With r2SCAN, we obtain for orthorhombic niobium cobalt boride (NbCoB) (space group Pnma) (no spin) a mean atomic volume of 10.8 Å^3/atom.
With r2SCAN, we obtain for monoclinic BaSb2O4 (space group C2/c) a mean atomic volume of 18.6 Å^3/atom.
Calculations on trigonal Hf-Fe-Ni compound Hf9Fe2Ni6 (space group P-31m) with r2SCAN yield a formation energy per atom of -0.26 eV atom⁻¹.
Measurements on BaB2O4 (β, R3c) find a band gap of 6.24 eV (single crystal, 298 K, indirect, optical absorption edge). With G0W0 with the Bethe-Salpeter equation (from r2SCAN), we obtain for orthorhombic BBO (BaB2O4) (space group Pnnm) a theoretical G0W0+BSE optical gap of 6.76 eV, an energy of the lowest-lying direct excitonic state at the G₀W₀+BSE level of 6.82 eV and a theoretical exciton binding energy E_b accounted for in the optical band gap of 1.09 eV.